DFT results

| formula | space group | case | theory | remark | result |
|---|---|---|---|---|---|
| quartz (silicon(IV) oxide) | P3221 | Hf incorporated on the Si sublattice next to an O vacancy, charge -1, spin 1/2, about C1 symmetry, nucleus: O with 2 Si at 1.60 to 1.62 Å, 3.58 Å from the atom with the most spin | HSE06 | a lower, rearranged state exists | ¹⁷O hyperfine coupling (Axx + Ayy + Azz)/3 -12.1 MHz; ¹⁷O axial hyperfine parameter b with A∥ = a + 2b -1.05 MHz; ¹⁷O quadrupole coupling constant -5.47 MHz; asymmetry of the EFG tensor 0.10; net unpaired spin inside the atomic Voronoi polyhedron 0.032 electrons; l = 0 projected spin population in the atom's PAW sphere 0.001 electrons |
| monoclinic hafnium dioxide | P21/c | Fe incorporated on the Hf sublattice, charge 0, spin 2, about C1 symmetry, nucleus: O with 1 Fe at 1.82 Å and 2 Hf at 2.13 to 2.17 Å, 1.82 Å from the atom with the most spin | DD-PBE0 on HSE06 geometries | the ground state is unsure | ¹⁷O hyperfine coupling (Axx + Ayy + Azz)/3 -6.27 MHz; ¹⁷O axial hyperfine parameter b with A∥ = a + 2b 4.20 MHz; ¹⁷O quadrupole coupling constant -5.98 MHz; net unpaired spin inside the atomic Voronoi polyhedron 0.064 electrons |
| diamond cubic elemental silicon | - | Zn on a lattice site next to an O interstitial, charge -1, spin 1/2, about Cs symmetry, nucleus: O with 2 Si at 1.63 Å, part of the defect, 1.63 Å from the atom with the most spin | r2SCAN on HSE06 geometries | in a test radical the isotropic part was over 25% off the all-electron value | ¹⁷O hyperfine coupling (Axx + Ayy + Azz)/3 -38.1 MHz; ¹⁷O axial hyperfine parameter b with A∥ = a + 2b -5.55 MHz |
| alpha-Al2O3 | R-3c | C on O's site, charge -1, spin 1/2, about C2 symmetry, nucleus: O with 4 Al at 1.80 to 2.09 Å, 2.64 Å from the atom with the most spin, mean of 2 alike | r2SCAN on HSE06 geometries | in a test radical the isotropic part was over 25% off the all-electron value | ¹⁷O hyperfine coupling (Axx + Ayy + Azz)/3 -1.35 MHz; ¹⁷O axial hyperfine parameter b with A∥ = a + 2b -1.33 MHz |
| monoclinic InGaZnO4 (indium gallium zinc oxide) | P2/m | Sb incorporated on the Ga sublattice, Ga and Zn ordered in rows, charge +1, spin 1/2, about Cs symmetry, nucleus: O with 1 Sb at 2.02 Å and 3 In at 2.25 to 2.27 Å, 2.02 Å from the atom with the most spin | HSE06 | this charge is never the stable one | ¹⁷O hyperfine coupling (Axx + Ayy + Azz)/3 -89.6 MHz; ¹⁷O axial hyperfine parameter b with A∥ = a + 2b -15.0 MHz; ¹⁷O quadrupole coupling constant -3.48 MHz; asymmetry of the EFG tensor 0.06; net unpaired spin inside the atomic Voronoi polyhedron 0.094 electrons; l = 0 projected spin population in the atom's PAW sphere 0.010 electrons |
| monoclinic ZrO2 | P21/c | vacancy of Zr, charge -1, spin 1/2, about C1 symmetry, nucleus: O with 3 Zr at 2.06 to 2.11 Å, 2.89 Å from the atom with the most spin | PBEsol on HSE06 geometries | the state is in doubt | ¹⁷O hyperfine coupling (Axx + Ayy + Azz)/3 -3.46 MHz; ¹⁷O axial hyperfine parameter b with A∥ = a + 2b -3.25 MHz; ¹⁷O quadrupole coupling constant 0.81 MHz; net unpaired spin inside the atomic Voronoi polyhedron 0.020 electrons |
| HfZrO4 | Pc | interstitial O next to interstitial O, polar orthorhombic phase, Hf and Zr in alternate (001) planes, charge +1, spin 1/2, about C1 symmetry, nucleus: O with 1 O at 1.43 Å, 1 Zr at 2.10 Å and 1 Hf at 2.13 Å, part of the defect, 2.58 Å from the atom with the most spin | DD-PBE0 on HSE06 geometries | this charge is never the stable one | ¹⁷O hyperfine coupling (Axx + Ayy + Azz)/3 -0.15 MHz; ¹⁷O axial hyperfine parameter b with A∥ = a + 2b -3.93 MHz; ¹⁷O quadrupole coupling constant -17.8 MHz; net unpaired spin inside the atomic Voronoi polyhedron 0.016 electrons |
| zircon-type hafnium(IV) silicate | - | Al incorporated on the Si sublattice, charge +1, spin 1, about C2 symmetry, nucleus: O with 1 Al at 1.79 Å and 2 Hf at 2.19 to 2.36 Å, with the most spin, mean of 2 alike | HSE06 | a lower, rearranged state exists | ¹⁷O hyperfine coupling (Axx + Ayy + Azz)/3 -23.7 MHz; ¹⁷O axial hyperfine parameter b with A∥ = a + 2b -61.8 MHz; ¹⁷O quadrupole coupling constant -14.2 MHz; asymmetry of the EFG tensor 0.19; net unpaired spin inside the atomic Voronoi polyhedron 0.839 electrons; l = 0 projected spin population in the atom's PAW sphere 0.012 electrons |
| rutile titanium(IV) oxide | - | Al incorporated on the Ti sublattice next to an O vacancy, charge +2, spin 1/2, about C1 symmetry, nucleus: O with 3 Ti at 1.89 to 2.01 Å, 2.8 Å from the atom with the most spin, mean of 2 alike | PBEsol on HSE06 geometries | - | ¹⁷O hyperfine coupling (Axx + Ayy + Azz)/3 -2.84 MHz; ¹⁷O axial hyperfine parameter b with A∥ = a + 2b -4.45 MHz; ¹⁷O quadrupole coupling constant 0.98 MHz; net unpaired spin inside the atomic Voronoi polyhedron 0.027 electrons |
| wurtzite zinc monoxide | - | Cu incorporated on the Zn sublattice, charge 0, spin 1/2, about Cs symmetry, nucleus: O with 1 Cu at 1.89 Å and 3 Zn at 1.99 Å, 1.89 Å from the atom with the most spin | PBEsol on HSE06 geometries | not a gapped ground state in this method; its structure isn't quite that of the measured centre | ¹⁷O hyperfine coupling (Axx + Ayy + Azz)/3 -31.4 MHz; ¹⁷O axial hyperfine parameter b with A∥ = a + 2b -21.7 MHz; ¹⁷O quadrupole coupling constant -2.26 MHz; net unpaired spin inside the atomic Voronoi polyhedron 0.138 electrons |